First-principles data

According to DFT (LDA), NdAlO3 perovskite (R-3c, stress-free, axes apc ≤ bpc ≤ cpc) (remark: not checked against measurements; functionals give different space groups) has a mean bridging-anion bond angle between neighbouring octahedra of 163.7 degrees and a largest departure of a unit-cell angle from 90° of 0.6 degrees.

At the DFT (LDA) level, RP Sr3Sn2O7 (Cmc2_1, fully optimized at zero pressure, axes referred to the Ruddlesden-Popper aristotype, a ≤ b) (remark: not checked against measurements) shows a mean bridging-anion bond angle between neighbouring octahedra of 157.7 degrees and a largest departure of a unit-cell angle from 90° of 0.1 degrees.

According to DFT-PBEsol, CaTiO3 in the perovskite structure with 3 Y and 3 Al substituting for Ca and Ti, respectively, per 8 f.u. (one special quasirandom structure, stress-free, space group P1, pseudo-cubic axes ordered a ≤ b ≤ c) (remark: not checked against measurements; the perovskite cell's tilts and polarity may come from its cation order) has a mean bridging-anion bond angle between neighbouring octahedra of 152.7 degrees and a largest departure of a unit-cell angle from 90° of 1.4 degrees.

According to DFT-PBEsol, Ca-substituted perovskite BaTiO3 (3 Ca on Ba sites per 8 formula units) (disorder represented by one SQS, zero external stress, Pmm2 space group, a ≤ b ≤ c in pseudocubic notation) (remark: not checked against measurements; the perovskite cell's tilts and polarity may come from its cation order) has a mean bridging-anion bond angle between neighbouring octahedra of 170.3 degrees.